Simulation summary

Ca₃B₂S₆ (C2/c, No. 15), hole carriers by HSE06 with spin–orbit coupling -> Seebeck coefficient at 900 K and a carrier concentration of 1e+18 cm⁻³ 728 μV/K, Seebeck coefficient at 900 K and a carrier concentration of 1e+19 cm⁻³ 530 μV/K, Seebeck coefficient at 900 K and a carrier concentration of 1e+20 cm⁻³ 331 μV/K, Seebeck coefficient at 900 K and a carrier concentration of 1e+21 cm⁻³ 134 μV/K
WO₂(TeO₃) (Cc, No. 9), electron transport by r2SCAN with spin–orbit coupling -> Seebeck coefficient at 900 K and a carrier concentration of 1e+18 cm⁻³ -805 μV/K, Seebeck coefficient at 900 K and a carrier concentration of 1e+19 cm⁻³ -607 μV/K, Seebeck coefficient at 900 K and a carrier concentration of 1e+20 cm⁻³ -408 μV/K, Seebeck coefficient at 900 K and a carrier concentration of 1e+21 cm⁻³ -208 μV/K
tin disulfide (Fd3̄m, No. 227), hole carriers by r2SCAN with spin–orbit coupling -> Seebeck coefficient at 900 K and a carrier concentration of 1e+18 cm⁻³ 854 μV/K, Seebeck coefficient at 900 K and a carrier concentration of 1e+19 cm⁻³ 663 μV/K, Seebeck coefficient at 900 K and a carrier concentration of 1e+20 cm⁻³ 465 μV/K, Seebeck coefficient at 900 K and a carrier concentration of 1e+21 cm⁻³ 267 μV/K
distrontium cerate (Pbam, No. 55), hole carriers by r2SCAN with spin–orbit coupling -> Seebeck coefficient at 900 K and a carrier concentration of 1e+18 cm⁻³ 812 μV/K, Seebeck coefficient at 900 K and a carrier concentration of 1e+19 cm⁻³ 613 μV/K, Seebeck coefficient at 900 K and a carrier concentration of 1e+20 cm⁻³ 415 μV/K, Seebeck coefficient at 900 K and a carrier concentration of 1e+21 cm⁻³ 219 μV/K
ordered Cd₀.₂Zn₀.₈Se (I4̄m2, No. 119), hole carriers by r2SCAN with spin–orbit coupling -> Seebeck coefficient at 900 K and a carrier concentration of 1e+18 cm⁻³ 664 μV/K, Seebeck coefficient at 900 K and a carrier concentration of 1e+19 cm⁻³ 467 μV/K, Seebeck coefficient at 900 K and a carrier concentration of 1e+20 cm⁻³ 275 μV/K, Seebeck coefficient at 900 K and a carrier concentration of 1e+21 cm⁻³ 123 μV/K
scheelite-type ScVO4 (I41/a), electrons by r2SCAN with spin–orbit coupling -> Seebeck coefficient at 900 K and a carrier concentration of 1e+18 cm⁻³ -872 μV/K, Seebeck coefficient at 900 K and a carrier concentration of 1e+19 cm⁻³ -674 μV/K, Seebeck coefficient at 900 K and a carrier concentration of 1e+20 cm⁻³ -476 μV/K, Seebeck coefficient at 900 K and a carrier concentration of 1e+21 cm⁻³ -277 μV/K
Ca₂TiSiO₆ (Fm3̄m, No. 225), hole carriers by r2SCAN with spin–orbit coupling -> Seebeck coefficient at 900 K and a carrier concentration of 1e+18 cm⁻³ 834 μV/K, Seebeck coefficient at 900 K and a carrier concentration of 1e+19 cm⁻³ 636 μV/K, Seebeck coefficient at 900 K and a carrier concentration of 1e+20 cm⁻³ 438 μV/K, Seebeck coefficient at 900 K and a carrier concentration of 1e+21 cm⁻³ 243 μV/K
strontium disilicide (P4₃32, No. 212), electron transport by r2SCAN with spin–orbit coupling (remark: The undoped crystal's own electrons and holes change the coefficient by 10 μV/K or more up to 10²⁰ per cm³ at 300 K, up to 10²¹ at 600 K and up to 10²¹ at 900 K, and the second set's often at heavier doping and lower temperature too. Those values, of which some even have their sign reversed, hang on the overlap, and on giving electrons and holes the same relaxation time. r2SCAN can close a real gap. HSE06 gives these bands a gap of 0.05 eV) -> Seebeck coefficient at 900 K and a carrier concentration of 1e+18 cm⁻³ 62 μV/K, Seebeck coefficient at 900 K and a carrier concentration of 1e+19 cm⁻³ 61 μV/K, Seebeck coefficient at 900 K and a carrier concentration of 1e+20 cm⁻³ 49 μV/K, Seebeck coefficient at 900 K and a carrier concentration of 1e+21 cm⁻³ -54 μV/K
BiInSe₂ (R3m, No. 160), hole carriers by HSE06 with spin–orbit coupling -> Seebeck coefficient at 900 K and a carrier concentration of 1e+18 cm⁻³ 50 μV/K, Seebeck coefficient at 900 K and a carrier concentration of 1e+19 cm⁻³ 163 μV/K, Seebeck coefficient at 900 K and a carrier concentration of 1e+20 cm⁻³ 237 μV/K, Seebeck coefficient at 900 K and a carrier concentration of 1e+21 cm⁻³ 111 μV/K
SnBrCl (Pnma, No. 62), hole carriers by HSE06 with spin–orbit coupling -> Seebeck coefficient at 900 K and a carrier concentration of 1e+18 cm⁻³ 783 μV/K, Seebeck coefficient at 900 K and a carrier concentration of 1e+19 cm⁻³ 584 μV/K, Seebeck coefficient at 900 K and a carrier concentration of 1e+20 cm⁻³ 386 μV/K, Seebeck coefficient at 900 K and a carrier concentration of 1e+21 cm⁻³ 191 μV/K
BaAgAuSe₂ (Cmme, No. 67), electron transport by HSE06 with spin–orbit coupling -> Seebeck coefficient at 900 K and a carrier concentration of 1e+18 cm⁻³ -660 μV/K, Seebeck coefficient at 900 K and a carrier concentration of 1e+19 cm⁻³ -464 μV/K, Seebeck coefficient at 900 K and a carrier concentration of 1e+20 cm⁻³ -272 μV/K, Seebeck coefficient at 900 K and a carrier concentration of 1e+21 cm⁻³ -114 μV/K
LaGa3(BO3)4 (R32), holes by r2SCAN with spin–orbit coupling (remark: The holes are so heavy that they may hop rather than move in bands, which the calculation assumes) -> Seebeck coefficient at 900 K and a carrier concentration of 1e+18 cm⁻³ 805 μV/K, Seebeck coefficient at 900 K and a carrier concentration of 1e+19 cm⁻³ 607 μV/K, Seebeck coefficient at 900 K and a carrier concentration of 1e+20 cm⁻³ 408 μV/K, Seebeck coefficient at 900 K and a carrier concentration of 1e+21 cm⁻³ 205 μV/K
BaLaAuS₃ (Cmcm, No. 63), electron transport by HSE06 with spin–orbit coupling -> Seebeck coefficient at 900 K and a carrier concentration of 1e+18 cm⁻³ -651 μV/K, Seebeck coefficient at 900 K and a carrier concentration of 1e+19 cm⁻³ -454 μV/K, Seebeck coefficient at 900 K and a carrier concentration of 1e+20 cm⁻³ -261 μV/K, Seebeck coefficient at 900 K and a carrier concentration of 1e+21 cm⁻³ -96 μV/K
ZnInGeAs3 (Cm), electrons by r2SCAN with spin–orbit coupling (remark: The undoped crystal's own electrons and holes change the coefficient by 10 μV/K or more up to 10¹⁸ per cm³ at 300 K, up to 10¹⁹ at 600 K and up to 10²⁰ at 900 K, and the second set's often at heavier doping and lower temperature too. Those values hang on the gap, and on giving electrons and holes the same relaxation time. r2SCAN usually makes a gap too narrow. HSE06 gives these bands a gap of 0.25 eV) -> Seebeck coefficient at 900 K and a carrier concentration of 1e+18 cm⁻³ -64 μV/K, Seebeck coefficient at 900 K and a carrier concentration of 1e+19 cm⁻³ -97 μV/K, Seebeck coefficient at 900 K and a carrier concentration of 1e+20 cm⁻³ -152 μV/K
BaPt2S4 (P21/m), holes by r2SCAN with spin–orbit coupling (remark: The undoped crystal's own electrons and holes change the coefficient by 10 μV/K or more up to 10¹⁸ per cm³ at 900 K, and the second set's often at heavier doping and lower temperature too. Those values hang on the gap, and on giving electrons and holes the same relaxation time. r2SCAN usually makes a gap too narrow. HSE06 gives these bands a gap of 2.12 eV) -> Seebeck coefficient at 900 K and a carrier concentration of 1e+18 cm⁻³ 757 μV/K, Seebeck coefficient at 900 K and a carrier concentration of 1e+19 cm⁻³ 579 μV/K, Seebeck coefficient at 900 K and a carrier concentration of 1e+20 cm⁻³ 381 μV/K, Seebeck coefficient at 900 K and a carrier concentration of 1e+21 cm⁻³ 183 μV/K
Na₄Ti₅O₁₂ (C2/m, No. 12), hole carriers by HSE06 with spin–orbit coupling -> Seebeck coefficient at 900 K and a carrier concentration of 1e+18 cm⁻³ 842 μV/K, Seebeck coefficient at 900 K and a carrier concentration of 1e+19 cm⁻³ 644 μV/K, Seebeck coefficient at 900 K and a carrier concentration of 1e+20 cm⁻³ 446 μV/K, Seebeck coefficient at 900 K and a carrier concentration of 1e+21 cm⁻³ 254 μV/K
YWB₄ (Pbam, No. 55), electron transport by HSE06 with spin–orbit coupling -> Seebeck coefficient at 900 K and a carrier concentration of 1e+18 cm⁻³ -61 μV/K, Seebeck coefficient at 900 K and a carrier concentration of 1e+19 cm⁻³ -150 μV/K, Seebeck coefficient at 900 K and a carrier concentration of 1e+20 cm⁻³ -293 μV/K, Seebeck coefficient at 900 K and a carrier concentration of 1e+21 cm⁻³ -129 μV/K
YPSe₄ (P1̄, No. 2), electron transport by HSE06 with spin–orbit coupling -> Seebeck coefficient at 900 K and a carrier concentration of 1e+18 cm⁻³ -666 μV/K, Seebeck coefficient at 900 K and a carrier concentration of 1e+19 cm⁻³ -468 μV/K, Seebeck coefficient at 900 K and a carrier concentration of 1e+20 cm⁻³ -273 μV/K, Seebeck coefficient at 900 K and a carrier concentration of 1e+21 cm⁻³ -104 μV/K
paraelectric LiNbO3 (R-3c), holes by r2SCAN with spin–orbit coupling -> Seebeck coefficient at 900 K and a carrier concentration of 1e+18 cm⁻³ 911 μV/K, Seebeck coefficient at 900 K and a carrier concentration of 1e+19 cm⁻³ 713 μV/K, Seebeck coefficient at 900 K and a carrier concentration of 1e+20 cm⁻³ 515 μV/K, Seebeck coefficient at 900 K and a carrier concentration of 1e+21 cm⁻³ 320 μV/K
ordered Sr₀.₈Ca₀.₂F₂ (I4/m, No. 87), hole carriers by HSE06 with spin–orbit coupling -> Seebeck coefficient at 900 K and a carrier concentration of 1e+18 cm⁻³ 944 μV/K, Seebeck coefficient at 900 K and a carrier concentration of 1e+19 cm⁻³ 746 μV/K, Seebeck coefficient at 900 K and a carrier concentration of 1e+20 cm⁻³ 548 μV/K, Seebeck coefficient at 900 K and a carrier concentration of 1e+21 cm⁻³ 351 μV/K
Ba₈PtSi₂O₁₄ (C2/m, No. 12), electron transport by HSE06 with spin–orbit coupling -> Seebeck coefficient at 900 K and a carrier concentration of 1e+18 cm⁻³ -734 μV/K, Seebeck coefficient at 900 K and a carrier concentration of 1e+19 cm⁻³ -535 μV/K, Seebeck coefficient at 900 K and a carrier concentration of 1e+20 cm⁻³ -335 μV/K, Seebeck coefficient at 900 K and a carrier concentration of 1e+21 cm⁻³ -121 μV/K
BiAlBr6 (P-1), holes by r2SCAN with spin–orbit coupling -> Seebeck coefficient at 900 K and a carrier concentration of 1e+18 cm⁻³ 773 μV/K, Seebeck coefficient at 900 K and a carrier concentration of 1e+19 cm⁻³ 575 μV/K, Seebeck coefficient at 900 K and a carrier concentration of 1e+20 cm⁻³ 377 μV/K, Seebeck coefficient at 900 K and a carrier concentration of 1e+21 cm⁻³ 179 μV/K
BaScSe₂F (P4/mmm, No. 123), hole carriers by r2SCAN with spin–orbit coupling -> Seebeck coefficient at 900 K and a carrier concentration of 1e+18 cm⁻³ 613 μV/K, Seebeck coefficient at 900 K and a carrier concentration of 1e+19 cm⁻³ 417 μV/K, Seebeck coefficient at 900 K and a carrier concentration of 1e+20 cm⁻³ 238 μV/K, Seebeck coefficient at 900 K and a carrier concentration of 1e+21 cm⁻³ 129 μV/K
YAlWO6 (P-31c), electrons by HSE06 with spin–orbit coupling -> Seebeck coefficient at 900 K and a carrier concentration of 1e+18 cm⁻³ -720 μV/K, Seebeck coefficient at 900 K and a carrier concentration of 1e+19 cm⁻³ -522 μV/K, Seebeck coefficient at 900 K and a carrier concentration of 1e+20 cm⁻³ -327 μV/K, Seebeck coefficient at 900 K and a carrier concentration of 1e+21 cm⁻³ -153 μV/K